PET-MAD-S 1.6 (machine-learned potential) run on C1 Ge3 Si3 Sn1 [Cm, #8] finished: cell volume per atom = 19.5 A^3/atom
MACE-MPA-0 (machine-learned potential) run on Be1 Ca1 O2 [I-42d, #122] finished: cell volume per atom = 10.4 A^3/atom